Computed values

| formula | symmetry | system | functional | computed minimum direct band gap [eV] |
|---|---|---|---|---|
| RbAgZnO2 | I4mm | on the lattice of RbKZnO2 | evGW0@r²SCAN | 1.679 |